Simulation summary

r2SCAN-L predicts that a neutral Fe-on-V antisite (site 2 of 3) in V6MoFe (P4/mmm) (32-atom cell, from the pure elements) (remark: doubtful: it includes the strain energy of another functional's geometry) has an E_form of -0.40 eV.